Computed values

vitreous WO3, reaction W-O + H2O → W-OH + H-O of one molecule with one W-O bond, with the unreacted molecule near a typical 1.94 Å bond between the W to be attacked (6 O neighbors) and the leaving O (2 W neighbors, bond angle 121°)
functional: r2SCAN+rVV10
remark: a learned potential made the glass; other bonds change too; its cells are open ones, with large voids
W(attacked)–O(leaving) distance: 1.94 Å
separation between the W under attack and the incoming molecule's O: 4.65 Å
distance between the O of the molecule and the transferred H: 0.97 Å
d(O_leaving–H_transferred): 5.45 Å